Simulation summary

SiMe3(NMe2) adsorbed on fluorinated bixbyite In2O3(111), with 3.4 bridging F per nm², intact molecule, surface coverage 0.56 nm^-2
functional: r2SCAN+rVV10
closest bonding distance of adsorbate N to surface In: 2.52 Å
largest change in Si-N bond length on adsorption: 0.097 Å
largest change in C-N bond length on adsorption: 0.035 Å
largest change in Si-C bond length on adsorption: -0.017 Å